| formula | space group | method | remark | result |
|---|---|---|---|---|
| monoclinic Au₂La₂As₃ | C2/m | r2SCAN | - | stiffness coefficient c11 109 GPa; stiffness coefficient c12 35.4 GPa; stiffness coefficient c13 57.6 GPa; stiffness coefficient c22 149 GPa; stiffness coefficient c23 67.1 GPa; stiffness coefficient c33 124 GPa |
| orthorhombic W₄TiB₆ | Cmmm | r2SCAN | - | stiffness coefficient c11 611 GPa; stiffness coefficient c12 217 GPa; stiffness coefficient c13 189 GPa; stiffness coefficient c22 586 GPa; stiffness coefficient c23 241 GPa; stiffness coefficient c33 549 GPa |
| monoclinic SnIn₃S₆ | P2₁/m | r²SCAN+rVV10 | elastically unstable | stiffness coefficient c44 33.1 GPa; stiffness coefficient c55 23.7 GPa; stiffness coefficient c66 -3.7 GPa; stiffness coefficient c15 1.7 GPa; stiffness coefficient c25 -5.9 GPa; stiffness coefficient c35 12.7 GPa |
| tetragonal Ga₂PtIrCa | P4/nmm | r2SCAN | - | stiffness coefficient c11 159 GPa; stiffness coefficient c12 93.3 GPa; stiffness coefficient c13 119 GPa; stiffness coefficient c33 186 GPa; stiffness coefficient c44 37.8 GPa; stiffness coefficient c66 43.3 GPa |
| tetragonal PtO | - | r2SCAN | - | stiffness coefficient c11 294 GPa; stiffness coefficient c12 121 GPa; stiffness coefficient c13 187 GPa; stiffness coefficient c33 370 GPa; stiffness coefficient c44 39.1 GPa; stiffness coefficient c66 21.2 GPa |
| Gd2Hf2O7 | C2/m | r2SCAN | - | stiffness coefficient c46 18.8 GPa |
| tetragonal Ni₅ScP | P4/mmm | r2SCAN | - | stiffness coefficient c11 267 GPa; stiffness coefficient c12 157 GPa; stiffness coefficient c13 122 GPa; stiffness coefficient c33 282 GPa; stiffness coefficient c44 74.3 GPa; stiffness coefficient c66 98.4 GPa |
| orthorhombic Au₂Ca₂Ba | Cmc2₁ | r2SCAN | - | stiffness coefficient c11 42.6 GPa; stiffness coefficient c12 33.1 GPa; stiffness coefficient c13 22.8 GPa; stiffness coefficient c22 51.2 GPa; stiffness coefficient c23 22.3 GPa; stiffness coefficient c33 32.2 GPa |
| C18H14F4N2O2 | P-1 | r²SCAN+rVV10 | - | stiffness coefficient c44 17.7 GPa; stiffness coefficient c55 12.3 GPa; stiffness coefficient c66 16.9 GPa; stiffness coefficient c14 -4.8 GPa; stiffness coefficient c15 -0.5 GPa; stiffness coefficient c16 7.9 GPa |
| monoclinic HgAg₂GeTe₂Se₂ | C2 | r²SCAN+rVV10 | - | stiffness coefficient c44 15.2 GPa; stiffness coefficient c55 11.2 GPa; stiffness coefficient c66 19.0 GPa; stiffness coefficient c15 -5.0 GPa; stiffness coefficient c25 0.8 GPa; stiffness coefficient c35 6.8 GPa |
| monoclinic Zn₃Pt₂Ca₂ | C2/m | r2SCAN | - | stiffness coefficient c44 53.1 GPa; stiffness coefficient c55 31.4 GPa; stiffness coefficient c66 28.7 GPa; stiffness coefficient c15 4.3 GPa; stiffness coefficient c25 10.8 GPa; stiffness coefficient c35 17.0 GPa |
| cubic Al₈Rh₄Ti₃ | Fm3̄m | r2SCAN | - | stiffness coefficient c11 267 GPa; stiffness coefficient c12 106 GPa; stiffness coefficient c44 113 GPa |
| monoclinic Zn₃Mg₂Ba₂ | C2/m | r2SCAN | - | stiffness coefficient c46 -6.0 GPa |
| orthorhombic La₆BO₆N₃ | Cmcm | r2SCAN | - | stiffness coefficient c11 234 GPa; stiffness coefficient c12 102 GPa; stiffness coefficient c13 65.5 GPa; stiffness coefficient c22 243 GPa; stiffness coefficient c23 93.2 GPa; stiffness coefficient c33 232 GPa |
| triclinic C₁₅H₁₀ClNO₂ | P1̄ | r²SCAN+rVV10 | - | stiffness coefficient c24 -1.2 GPa; stiffness coefficient c25 0.2 GPa; stiffness coefficient c26 -1.9 GPa; stiffness coefficient c34 1.6 GPa; stiffness coefficient c35 -2.4 GPa; stiffness coefficient c36 0.3 GPa |
| monoclinic Y₆P₃TeSe₂ | C2/m | r2SCAN | - | stiffness coefficient c44 81.4 GPa; stiffness coefficient c55 48.2 GPa; stiffness coefficient c66 41.3 GPa; stiffness coefficient c15 19.6 GPa; stiffness coefficient c25 -9.6 GPa; stiffness coefficient c35 -7.4 GPa |